Relaxed structures from a DFT study of Al on Ge's site next to P on Ge's site in GeO2 (P3121)

They can include metastable forms, forms that only their symmetry keeps from distorting, and reference structures, such as a clean host or a free molecule. Many lattices were held, and may come from another functional. Learned potentials proposed many of the starting structures, and made any amorphous part.

A supercell with the defect (1 Al, 40 Ge, 84 O and 1 P atoms, charge +1, net moment 1 μB), relaxed in HSE06:
126
Lattice="-2.4936 4.3191 -11.3491 12.4682 -4.3191 0 -9.9746 -8.6383 0" pbc="T T T"
Ge 1.335 -6.282 -11.334
Ge -1.11 -1.945 -11.342
Ge 1.365 2.362 -11.337
O 3.22 -0.436 -10.899
O -4.27 -4.768 -10.826
O 0.688 -4.762 -10.801
O -9.218 -4.73 -10.822
O -6.759 -0.417 -10.838
O -1.725 -0.398 -10.846
O 8.213 -0.402 -10.83
O -3.805 -7.342 -9.967
O 1.206 -7.349 -9.961
O -6.263 -3.014 -9.97
O -1.284 -3.002 -9.964
O 3.7 -3.02 -9.997
O -3.752 1.316 -9.997
O 1.279 1.31 -9.958
Ge -10.228 -4.333 -9.458
Ge 4.715 -4.322 -9.463
Ge -5.16 -4.231 -9.454
Ge -2.723 0.018 -9.481
Ge 2.31 -0.011 -9.469
Ge 7.198 -0.023 -9.471
Ge -0.27 -4.304 -9.422
O 3.695 -5.631 -8.95
O -3.744 -1.297 -8.965
O 6.192 -1.333 -8.954
O 1.245 -1.282 -8.936
O -1.267 2.992 -8.948
O -6.173 -5.587 -8.767
O -1.35 -5.549 -8.836
O 3.396 0.41 -8.199
O -1.832 -8.21 -8.071
O -9.245 -3.912 -8.08
O -4.206 -3.871 -8.061
O 0.747 -3.893 -8.072
O 5.711 -3.924 -8.087
O -1.753 0.401 -8.085
Ge 3.83 -6.686 -7.57
Ge 1.377 -2.351 -7.571
Ge 6.34 -2.39 -7.574
Ge -3.574 -2.314 -7.567
Ge -1.117 1.934 -7.569
Ge -1.197 -6.694 -7.546
Al -6.073 -6.822 -7.4
O -6.987 -2.596 -7.07
O 3.017 -2.599 -7.055
O 7.988 -2.616 -7.074
O 0.404 -6.922 -6.963
O -1.95 -2.585 -7.035
O 0.514 1.703 -7.036
O -4.442 -6.889 -6.765
O 0.511 -10.362 -6.207
O -6.995 -5.989 -6.227
O 2.961 -6.033 -6.207
O -4.463 -1.705 -6.203
O 0.541 -1.694 -6.185
O 5.511 -1.722 -6.192
O -2.168 -6.113 -6.144
Ge 6.362 -6.287 -5.706
Ge -8.614 -6.23 -5.682
Ge 8.85 -1.979 -5.703
Ge -1.098 -1.915 -5.663
Ge 3.863 -1.948 -5.681
P -3.605 -6.335 -5.629
Ge 1.338 -6.258 -5.642
O -1.73 -9.064 -5.183
O 3.184 -9.032 -5.165
O 0.707 -4.717 -5.154
O -1.742 -0.384 -5.157
O 3.267 -0.392 -5.169
O -4.13 -4.975 -5.127
O 5.742 -4.775 -5.137
O -3.632 -7.285 -4.411
O -6.175 -3.132 -4.409
O -8.728 -7.301 -4.303
O 1.204 -7.314 -4.265
O -1.272 -2.984 -4.297
O 3.721 -3.019 -4.314
O 8.685 -3.017 -4.314
Ge -2.674 -8.661 -3.794
Ge 2.219 -8.638 -3.772
Ge -5.186 -4.393 -3.79
Ge -0.246 -4.279 -3.762
Ge 4.736 -4.325 -3.786
Ge 9.717 -4.315 -3.788
Ge 2.248 0.012 -3.805
O -6.207 -5.685 -3.278
O 3.723 -5.635 -3.265
O 8.7 -5.632 -3.286
O 1.236 -1.303 -3.291
O 6.188 -1.229 -3.253
O 1.19 -9.936 -3.245
O -1.274 -5.585 -3.248
O -4.153 -3.942 -2.477
O -6.745 -8.248 -2.41
O -1.738 -8.188 -2.422
O 3.233 -8.244 -2.41
O 0.756 -3.884 -2.399
O 5.734 -3.872 -2.433
O 10.689 -3.905 -2.401
Ge 1.35 -11.011 -1.885
Ge -6.142 -6.718 -1.867
Ge -1.113 -6.654 -1.884
Ge 3.86 -6.708 -1.897
Ge -3.602 -2.381 -1.921
Ge 1.376 -2.339 -1.895
Ge 6.332 -2.338 -1.898
O 2.989 -11.251 -1.367
O 5.514 -6.952 -1.419
O -4.49 -6.938 -1.368
O 0.517 -6.914 -1.361
O -1.962 -2.593 -1.392
O 3.012 -2.593 -1.37
O 7.984 -2.571 -1.405
O 0.505 -10.378 -0.49
O -4.465 -10.347 -0.496
O -1.988 -6.055 -0.5
O 3.027 -6.064 -0.509
O 7.998 -6.084 -0.544
O -7.001 -6.032 -0.52
O 0.516 -1.672 -0.532
Ge -1.139 -10.622 -0.009
Ge -3.638 -6.263 -0.008
Ge 6.349 -6.293 -0.035
Ge -1.122 -1.932 -0.015
